Simulation summary

WCrP2Cl2 [P-6m2, #187] was studied in rev-vdW-DF2, where its lattice constant a equals 2.959 Å, its lattice constant c equals 12.88 Å, its density equals 6.269 g/cm³ and its mean distance to the nearest neighbour equals 2.443 Å.